Calculated properties

## reaction Cu(hfac)(cod)(g) + Al(CH3)3(g) + 10 H2(g) → CuAl(s) + cod(g) + CH3CCH(g) + C2H4(g) + 3 CH4(g) + 2 H2O(g) + 6 HF(g), cod: 1,5-cyclooctadiene, hfac: hexafluoroacetylacetonate
ωB97M-V with measured sublimation enthalpies and rev-vdW-DF2's formation energy of the solid results
remark: this method missed its lab check
ΔH_rxn(298 K): -4.64 eV